| Formula | Symmetry | Theory | Result | expt. |
|---|---|---|---|---|
| CuBr3 | P3121 | rev-vdW-DF2 | theoretical density 4.56 g cm⁻³; decomposition energy ΔEd (compound minus competing phases) 162 meV per atom | - |
| SrMoF6 | Fm-3m | r²SCAN+U | theoretical density 2.95 g cm⁻³; decomposition energy ΔEd (compound minus competing phases) -5 meV per atom | - |
| GdTe2O5Cl | I4/mmm | r²SCAN+rVV10 | theoretical density 6.86 g cm⁻³; decomposition energy ΔEd (compound minus competing phases) -7 meV per atom; energy of cohesion 4.70 eV per atom | - |
| La2Ti2O7 pyrochlore | - | DFT (r2SCAN) | theoretical density 5.69 g cm⁻³; decomposition energy ΔEd (compound minus competing phases) 62 meV per atom; energy of cohesion 6.95 eV per atom | La2Ti2O7 (P21): density 5.6 g/cm³ |
| Cs2MnI4 | I-42m | r²SCAN+rVV10 | theoretical density 4.26 g cm⁻³; decomposition energy ΔEd (compound minus competing phases) 51 meV per atom; energy of cohesion 2.90 eV per atom | - |
| NaSr2IO6 | P21/c | DFT-PBE | theoretical density 4.90 g cm⁻³; energy of cohesion 4.21 eV per atom | - |
| VZn3 | P4/mmm | DFT (r2SCAN) | theoretical density 7.38 g cm⁻³; decomposition energy ΔEd (compound minus competing phases) -17 meV per atom; energy of cohesion 2.38 eV per atom; N(EF) 0.40 per eV per atom | - |
| NiP2O6 | C2/c | r²SCAN+U | theoretical density 3.60 g cm⁻³ | - |
| BaMn2Cu2As3 | P-4m2 | DFT (r2SCAN) | theoretical density 6.17 g cm⁻³; decomposition energy ΔEd (compound minus competing phases) 48 meV per atom; energy of cohesion 3.70 eV per atom; N(EF) 0.23 per eV per atom | - |
| calcite-type VBO3 | R-3c | r²SCAN+U+rVV10 | theoretical density 4.08 g cm⁻³ | - |
| KNbF6 | R3m | DFT-PBE | theoretical density 1.73 g cm⁻³; energy of cohesion 5.00 eV per atom | - |
| ScSbSe3 | R3m | r²SCAN+D4 | theoretical density 5.23 g cm⁻³; decomposition energy ΔEd (compound minus competing phases) 43 meV per atom | - |
| RuV2O6 | P42/mnm | DFT (r2SCAN) | theoretical density 5.55 g cm⁻³; energy of cohesion 5.78 eV per atom; N(EF) 0.401 per eV per atom | - |
| perovskite KMgH3 | - | DFT (r2SCAN) | theoretical density 1.73 g cm⁻³; decomposition energy ΔEd (compound minus competing phases) -34 meV per atom; energy of cohesion 2.27 eV per atom | - |
| Bi3Sb2Te4I | R3m | r²SCAN+D4 | theoretical density 7.03 g cm⁻³ | - |
| Sr3WO6 | Fm-3m | DFT (r2SCAN) | theoretical density 5.87 g cm⁻³; decomposition energy ΔEd (compound minus competing phases) 145 meV per atom; energy of cohesion 5.89 eV per atom | - |
| Ba2HfReO6 | P4/mmm | DFT (r2SCAN) | theoretical density 8.79 g cm⁻³; decomposition energy ΔEd (compound minus competing phases) 24 meV per atom; energy of cohesion 6.48 eV per atom | - |
| NbIrAl | P-62c | DFT (r2SCAN) | theoretical density 10.78 g cm⁻³; energy of cohesion 6.41 eV per atom; N(EF) 0.681 per eV per atom | - |
| Zr6CuSn | Fm-3m | DFT-PBEsol | theoretical density 7.44 g cm⁻³; N(EF) 0.71 per eV per atom | - |
| KAg2PO4 | I-42m | r²SCAN+rVV10 | theoretical density 5.16 g cm⁻³; decomposition energy ΔEd (compound minus competing phases) -4 meV per atom; energy of cohesion 4.43 eV per atom | - |
| SrHfN2 | P4/nmm | DFT-PBE | theoretical density 7.21 g cm⁻³; energy of cohesion 6.01 eV per atom | - |
| LiMnPdSn | F-43m | DFT (r2SCAN) | theoretical density 7.44 g cm⁻³; decomposition energy ΔEd (compound minus competing phases) -38 meV per atom; energy of cohesion 3.53 eV per atom; N(EF) 0.24 per eV per atom | - |
| SbTeI | Pnma | optB86b-vdW | theoretical density 5.72 g cm⁻³ | density 5.96 g/cm³ (298 K, X-ray) |
| ordered NaCuSe0.5S0.5 | P-6m2 | DFT (r2SCAN) | theoretical density 4.18 g cm⁻³; decomposition energy ΔEd (compound minus competing phases) 37 meV per atom; energy of cohesion 3.32 eV per atom | - |
| LiNiCrF6 | P42nm | r²SCAN+U | theoretical density 4.00 g cm⁻³; decomposition energy ΔEd (compound minus competing phases) -15 meV per atom | - |
| BaLa2PdO5 | P4/mbm | DFT-PBE | theoretical density 6.98 g cm⁻³; decomposition energy ΔEd (compound minus competing phases) -7 meV per atom; energy of cohesion 5.93 eV per atom | - |
| NaYCl4 | P-1 | r²SCAN+rVV10 | theoretical density 2.88 g cm⁻³; decomposition energy ΔEd (compound minus competing phases) -4 meV per atom; energy of cohesion 4.31 eV per atom | - |
| ordered Mg1.5Zn1.5As2 | P3m1 | r²SCAN+rVV10 | theoretical density 4.89 g cm⁻³; decomposition energy ΔEd (compound minus competing phases) 5 meV per atom; energy of cohesion 2.78 eV per atom | - |
| LaIrGa2 | Cmcm | DFT (r2SCAN) | theoretical density 9.58 g cm⁻³; decomposition energy ΔEd (compound minus competing phases) 45 meV per atom; energy of cohesion 4.97 eV per atom; N(EF) 0.69 per eV per atom | - |
| Fe3Co4Ga | P4/mmm | DFT (r2SCAN) | theoretical density 8.56 g cm⁻³; decomposition energy ΔEd (compound minus competing phases) 1 meV per atom; energy of cohesion 4.71 eV per atom; N(EF) 0.17 per eV per atom | - |
| CaCN2 | Cmc21 | DFT (r2SCAN) | theoretical density 2.88 g cm⁻³; decomposition energy ΔEd (compound minus competing phases) 293 meV per atom; energy of cohesion 5.55 eV per atom | CaCN2 (R-3m): density 2.29 g/cm³ (given as specific gravity) |
| Cs2PaF7 | C2/c | DFT (r2SCAN) | theoretical density 5.67 g cm⁻³; decomposition energy ΔEd (compound minus competing phases) -39 meV per atom; energy of cohesion 5.16 eV per atom | - |